Computed values

Q: What does RPBE//r2SCAN+rVV10 give for the etch step (*Ge)2(*SiH)GeH + H2O(g) → (*Ge)(*SiH)GeH(OH) + *GeH (H2O breaking the Ge-Ge back bond) on Si0.5Ge0.5(100)-(2×1) with one H per dimer atom (1.22 nm² surface cell) (remark: r2SCAN+rVV10 missed its lab check on barriers; one random arrangement of the alloy)?
A: The activation energy from the adsorbed state is 1.67 eV, the transition state energy with respect to the separated reactants is 1.77 eV, the transition-state energy relative to the final state, E_TS − E_FS is 0.74 eV and the overall barrier (largest rise from any state to a later one) is 1.77 eV.

Q: What does RPBE//r2SCAN+rVV10 give for the etch step (*Si)2(*SiF)GeF + HF(g) → (*Si)2GeF2 + *SiHF (HF breaking the Ge-Si dimer bond; Ge in place of the reacting Si atom) on Si(100)-(2×1), with one F on each dimer atom (1.18 nm² cell) (remark: r2SCAN+rVV10 missed its lab check on barriers)?
A: The activation energy from the adsorbed state is 1.52 eV, the transition state energy with respect to the separated reactants is 1.49 eV and the transition-state energy relative to the final state, E_TS − E_FS is 1.59 eV.

Q: What does r2SCAN+rVV10 give for the reaction In-O-H* + HfCl4 → In-O-HfCl3* + HCl (next cycle's ligand exchange; following O-H* + InMe3 → O-InMe2* + CH4 and then O-InMe2* + H2O → O-InMe(OH)* + CH4 and then O-InMe(OH)* + H2O → O-In(OH)2* + CH4; the grafted In is bonded to one O and one OH of the surface) on α-cristobalite SiO2(101) with 4.9 single silanols per nm² (1.63 nm² cell) (remark: this method missed its lab check on barriers)?
A: The activation energy from the adsorbed state is 1.30 eV, the E_TS relative to separated reactants is -0.83 eV, the reverse activation energy from the adsorbed products is 0.01 eV and the ΔE‡_overall, largest rise from any state to a subsequent one, desorption step included is 1.63 eV.

Q: What does rev-vdW-DF2//r2SCAN+rVV10 give for the reaction H2(g) + Cl* → H* + HCl(g) (exchange with a surface group; the two bonds swap partners) at a surface Si atom on chlorine-covered silicon (001)-2×1 surface with a single subsurface carbon atom immediately under the reacting site (2.36 nm² surface cell) (remark: not checked against measurements)?
A: The activation energy from the adsorbed state is 1.87 eV, the E_TS relative to separated reactants is 1.83 eV and the reverse activation energy from the adsorbed products is 1.26 eV.

Q: What does ωB97M-V//r2SCAN+rVV10 give for the etch step (*N)2(*NH)SiF + MeOH(g) → (*N)2SiF(OCH3)···*NH2 (MeOH adding across the Si-N back bond (to *NH)) on β-phase Si3N4(0001) with mixed surface termination, 6.0 NH2 plus 6.0 NH per nm² (1.50 nm² surface cell) (remark: r2SCAN+rVV10 missed its lab check on barriers)?
A: The activation energy from the adsorbed state is 2.03 eV, the transition state energy with respect to the separated reactants is 1.55 eV and the transition-state energy relative to the final state, E_TS − E_FS is 0.89 eV.

Task: estimate the optB88-vdW//r2SCAN+rVV10 result for the reaction O-H* + WCl5 → O-WCl4* + HCl on Cu2O(100) with 5.6 bridging OH per nm² (a model of copper's native oxide) (1.43 nm² cell) (remark: r2SCAN+rVV10 missed its lab check on barriers; a lower, reacted state exists; an electron probably moves on adsorption; includes a rearrangement of the surface).
Answer: activation barrier from the adsorbed state 0.40 eV

Q: What does ωB97M-V//r2SCAN+rVV10 give for the reaction Cl* + H* → HCl(g) (recombinative desorption) at the two atoms of one dimer (Si-Cl and Ge-H) on strained Si0.75Ge0.25(001)-(2×1):H, lattice-matched in plane to Si (−1.0%), with the reaction site excluded from the H coverage (2.36 nm² surface cell) (remark: r2SCAN+rVV10 missed its lab check on barriers; no saddle was found; one random arrangement of the alloy)?
A: The activation energy is 2.77 eV.

Q: What does RPBE//r2SCAN+rVV10 give for the reaction O-Hf(MeCp)2(OMe)* + H2O → O-Hf(MeCp)2(OH)* + MeOH (co-reactant's ligand exchange; following O-H* + Hf(MeCp)2Me(OMe) → O-Hf(MeCp)2(OMe)* + CH4; the grafted Hf is bonded to one O of the surface) on hydroxylated monoclinic HfO2(-111), with 2.3 terminal OH and 2.3 bridging OH per nm² (1.31 nm² cell) (remark: r2SCAN+rVV10 missed its lab check on barriers; a higher saddle may lie on the way; the barrier may be largely the molecule's release from another site)?
A: The activation energy from the adsorbed state is 1.00 eV, the E_TS relative to separated reactants is 0.48 eV and the reverse activation energy from the adsorbed products is 0.67 eV.